Computed values

Compound; Space group; Method; Volume per atom [Å3/atom]
Mg3ScAlSiO8; Cm, No. 8; MACE-MPA-0+D3(BJ) (machine-learned potential); 10.4